Relaxed structures from a DFT study of Co(CO) adsorbed on Al/Co-terminated CoAl(110) precovered with 13.2 Al per nm²

They can include metastable forms and reference structures, such as a clean host or a free molecule. Learned potentials proposed many of the starting structures, and made any amorphous part.

A slab (Al44CCo33O), relaxed in rev-vdW-DF2 with the first 32 atoms held:
79
Lattice="9.8332 0 0 -3.2777 9.2708 0 0 0 25" pbc="T T F"
Al 0 0 6
Co 2.458 0 6
Al 4.917 0 6
Co 7.375 0 6
Co -0.819 2.318 6
Al 1.639 2.318 6
Co 4.097 2.318 6
Al 6.555 2.318 6
Al -1.639 4.635 6
Co 0.819 4.635 6
Al 3.278 4.635 6
Co 5.736 4.635 6
Co -2.458 6.953 6
Al 0 6.953 6
Co 2.458 6.953 6
Al 4.917 6.953 6
Co 0.819 1.159 8.007
Al 3.278 1.159 8.007
Co 5.736 1.159 8.007
Al 8.194 1.159 8.007
Al 0 3.477 8.007
Co 2.458 3.477 8.007
Al 4.917 3.477 8.007
Co 7.375 3.477 8.007
Co -0.819 5.794 8.007
Al 1.639 5.794 8.007
Co 4.097 5.794 8.007
Al 6.555 5.794 8.007
Al -1.639 8.112 8.007
Co 0.819 8.112 8.007
Al 3.278 8.112 8.007
Co 5.736 8.112 8.007
Co 2.434 0.017 10.014
Co -0.819 2.318 10.01
Al 1.636 2.333 10.024
Co 4.097 2.318 9.992
Al 6.558 2.302 10.024
Al -1.623 4.638 10.024
Co 0.824 4.643 9.997
Al 3.299 4.64 10.027
Co 5.76 4.618 10.014
Al 4.919 6.932 10.027
Co -2.458 6.953 9.992
Al -0.003 6.974 10.027
Co 2.458 6.953 9.995
Al 1.618 9.267 10.027
Co 4.092 9.264 9.998
Al 6.54 9.268 10.024
Co 5.69 1.142 12.043
Al 8.161 1.113 12.028
Al 3.263 1.184 11.996
Al 0.033 3.524 12.028
Co 2.504 3.494 12.042
Al 4.932 3.451 11.996
Co -0.818 5.843 12.042
Al 1.649 5.809 11.953
Al 6.584 5.789 11.996
Al -1.668 8.118 11.996
Al 3.268 8.098 11.953
Co 5.735 8.063 12.043
Co 0.798 1.174 12.061
Co 7.396 3.462 12.061
Co 4.15 5.757 12.143
Co 0.767 8.149 12.143
Al 9.646 0.058 14.044
Al 6.672 2.161 14.044
Al 1.526 2.473 14.042
Al -1.455 4.581 14.042
Co -0.818 2.32 14.077
Al 2.796 4.929 14.169
Al 0.437 6.596 14.169
Al 4.478 7.309 14.169
Al 2.121 8.976 14.169
Al 5.522 4.787 14.385
Al -0.606 9.12 14.385
Al 4.099 2.317 14.536
Al 7.373 6.955 14.536
C -0.808 2.335 15.807
O -0.802 2.344 16.973

A slab (Al44CCo33O, net moment 0.2 μB), relaxed in rev-vdW-DF2 with the first 32 atoms held:
79
Lattice="9.8332 0 0 -3.2777 9.2708 0 0 0 25" pbc="T T F"
Al 0 0 6
Co 2.458 0 6
Al 4.917 0 6
Co 7.375 0 6
Co -0.819 2.318 6
Al 1.639 2.318 6
Co 4.097 2.318 6
Al 6.555 2.318 6
Al -1.639 4.635 6
Co 0.819 4.635 6
Al 3.278 4.635 6
Co 5.736 4.635 6
Co -2.458 6.953 6
Al 0 6.953 6
Co 2.458 6.953 6
Al 4.917 6.953 6
Co 0.819 1.159 8.007
Al 3.278 1.159 8.007
Co 5.736 1.159 8.007
Al 8.194 1.159 8.007
Al 0 3.477 8.007
Co 2.458 3.477 8.007
Al 4.917 3.477 8.007
Co 7.375 3.477 8.007
Co -0.819 5.794 8.007
Al 1.639 5.794 8.007
Co 4.097 5.794 8.007
Al 6.555 5.794 8.007
Al -1.639 8.112 8.007
Co 0.819 8.112 8.007
Al 3.278 8.112 8.007
Co 5.736 8.112 8.007
Al 0.022 0.011 10.017
Co 7.38 0.007 9.974
Co -0.811 2.329 10.002
Co 4.097 2.318 10.008
Al 6.559 2.342 10.017
Co 0.813 4.626 10.004
Al 3.262 4.624 10.035
Co 5.72 4.641 10.012
Al -0.006 6.934 10.035
Co 2.455 6.948 9.998
Co -2.458 6.953 10.007
Al 4.908 6.956 10.004
Co -0.809 9.258 10.012
Al 1.644 9.264 10.004
Al 1.646 2.309 10.051
Al 8.183 4.64 10.051
Al 8.199 1.165 11.923
Al 3.271 1.148 11.989
Co 5.72 1.191 11.994
Al 0.002 3.48 11.968
Al 4.891 3.501 12.013
Al 1.625 5.775 11.992
Co 4.067 5.829 12.04
Al 6.547 5.784 11.99
Al -1.607 8.096 12.013
Co 0.862 8.095 12.04
Co 5.772 8.107 11.994
Al 3.319 8.171 12.002
Co 0.834 1.121 12.18
Co 2.476 3.44 12.164
Co 7.334 3.477 12.18
Co -0.86 5.799 12.164
Al 4.847 0.042 13.991
Al 9.497 0.031 14.047
Al 6.697 2.01 14.047
Al 4.979 6.902 13.991
Al 2.994 4.872 14.14
Al 0.317 6.764 14.14
Al 1.123 2.664 14.241
Al -1.142 4.264 14.241
Co 2.674 7.259 14.162
Al 2.223 0.159 14.505
Al 5.964 4.467 14.506
Al 3.897 2.45 14.559
Al -2.266 6.808 14.559
C 3.604 8.573 14.805
O 7.639 0.372 14.993
